Calculated properties

[HSE06 hybrid DFT] BeCl3Tl (C2/m), (110)-oriented surface, t_film = 13.5 Å: EA = 2.20 eV
[HISS] BiSbSeTe2 (Cm), 2D sheet, 2L: theoretical E_g = 0.96 eV
[optB86b-vdW] Al4InRh5 (P4/mmm), (110)-oriented surface, t_film = 8.4 Å: theoretical E_g = 0.00 eV
[HSE06 hybrid DFT] AlCu2Sc4Zn (R-3m): electronic density of states near the Fermi level (within about 0.2 eV) = 0.511 states/eV per atom
[DFT (PBEsol)] Zn2Ga3Al6 (R-3m), neutral Ga vacancy (site 1 of 2), 44-atom cell: electronic density of states near the Fermi level (within about 0.4 eV) = 0.361 states/eV per atom
[BEEF-vdW] Al6Cu3Ni2Pt (I4mm), indium on the aluminum site (InAl) (next to 6 Al, 2 Cu, 4 Ni and 2 Pt), doped with 4.17% indium: electronic density of states near the Fermi level (within about 0.4 eV) = 0.277 states/eV per atom
[HSE06 hybrid DFT] TaP (I41md), Cl substituting for P, 1 in 18: theoretical energy gap between occupied and unoccupied states = 0.000 eV
[PBEsol+SOC] Ba4SeTe3 (Cmmm), antimony on the selenium site (SbSe), substituted fraction x = 1/4 (remark: doubtful: the moment doesn't fit the electron count, so bands are partly filled on this k-mesh): total spin moment per cell = 0.780 μB, maximum local spin moment = 0.174 μB, maximum absolute local orbital moment = 0.082 μB